DFT results

Within G₀W₀@r2SCAN (with r2SCAN's spin-orbit coupling added), TiBa3O5 [R3c, no. 161] is found to have a calculated min. direct gap (G0W0, incl. SOC) of 4.98 eV and a calculated energy difference between the lowest direct and fundamental quasiparticle gaps (G₀W₀ including spin–orbit coupling) of 0.00 eV.